Crystal, Space group, System, Functional, Lowest Γ-point phonon frequency excluding acoustic modes (imaginary reported as negative) [cm-1]
RbCl2 (rubidium chloride), C2/m, on the lattice of CsCl2, DFT-r2SCAN, 23.11